Simulation summary

When a sheet of In2SeS is calculated with r²SCAN (remark: doubtful), the electron affinity is 4.42 eV.
When a sheet of MoSeTe (-1.2% biaxial strain in its plane) is calculated with GGA-PBEsol (remark: doubtful), the electron affinity is 4.16 eV.
We ran HSE06@PBE on an isolated sheet of MgGeBr6 and found that its electron affinity is 5.20 eV.
We ran PBE+D3 on an isolated sheet of SnO (biaxial in-plane strain ε = +0.8%) and found that its electron affinity is 2.84 eV.
We ran r²SCAN on a sheet of ScSnSbSe4 (remark: doubtful) and found that its electron affinity is 4.07 eV.
We ran PBE0@PBE on a sheet of GaS and found that its electron affinity is 3.14 eV.
We ran GGA-PBEsol on an isolated sheet of PtHfSe4 and found that its electron affinity is 4.91 eV.
When a sheet of Hf3SeS5 is calculated with GGA-PBEsol, the electron affinity is 5.15 eV.
We ran rSCAN on an isolated sheet of GeGaSbTe4 (biaxial in-plane strain ε = +2.4%) (remark: doubtful) and found that its electron affinity is 5.20 eV.
We ran GGA-PBEsol on an isolated sheet of Bi3SbTe6 (biaxial in-plane strain ε = -1.5%) and found that its electron affinity is 4.16 eV.
We ran GGA-PBE on an isolated sheet of Hf3Se5Te (biaxial in-plane strain ε = +1.2%) and found that its electron affinity is 4.85 eV.
We ran HSE06@PBE on an isolated sheet of MoS2 and found that its electron affinity is 3.89 eV.